Calculated properties

Within r2SCAN, a (10-10)-oriented hexagonal ZrCoGa surface (P-62m) (film 7.9 angstroms in thickness) is found to have an avg. NN distance rNN of 2.452 angstrom, a slab thickness between the outermost nuclei of 6.253 angstrom and a min. internuclear distance of 2.397 angstrom.

Within r2SCAN, a (001)-oriented tetragonal CrPd4 surface (I4/m) (film 5.8 angstroms in thickness) (remark: not the ground state) is found to have an avg. NN distance rNN of 2.706 angstrom, a slab thickness between the outermost nuclei of 3.840 angstrom and a min. internuclear distance of 2.674 angstrom.

The (111) surface of Cs2ThI6 (Fm-3m) (6.9 Å film) was studied in HSE06, where its avg. NN distance rNN equals 3.271 angstrom, its slab thickness between the outermost nuclei equals 3.541 angstrom and its min. internuclear distance equals 3.067 angstrom.

Within r2SCAN, a (110)-oriented tetragonal ScHfCo2 surface (P4/mmm) (film 4.4 angstroms in thickness) is found to have an avg. NN distance rNN of 2.490 angstrom, a slab thickness between the outermost nuclei of 2.393 angstrom and a min. internuclear distance of 2.460 angstrom.

Within PBEsol, a film with its surfaces parallel to the (111) planes of ordered W0.5Mo0.5 (~7 Å thick, outermost W replaced by Ta) is found to have an avg. NN distance rNN of 2.612 angstrom, a thickness between the outermost atoms of 6.070 angstrom and a distance from a substituted site to the nearest host atom in the film of 2.628 angstrom.

a (010)-oriented monoclinic LaMoO4 surface (C2/c) (film 11.4 angstroms in thickness) was studied in r2SCAN, where its avg. NN distance rNN equals 1.944 angstrom, its slab thickness between the outermost nuclei equals 10.79 angstrom and its min. internuclear distance equals 1.742 angstrom.

Within r2SCAN, a (11-20)-oriented hexagonal Mo3Ru5 surface (P-6m2) (film 5.5 angstroms in thickness) is found to have an avg. NN distance rNN of 2.545 angstrom, a slab thickness between the outermost nuclei of 3.923 angstrom and a min. internuclear distance of 2.500 angstrom.

Within PBEsol, a (100)-oriented monoclinic Fe8Al2Si surface (C2/m) (film 5.0 angstroms in thickness) is found to have an avg. NN distance rNN of 2.382 angstrom, a slab thickness between the outermost nuclei of 4.601 angstrom and a min. internuclear distance of 2.369 angstrom.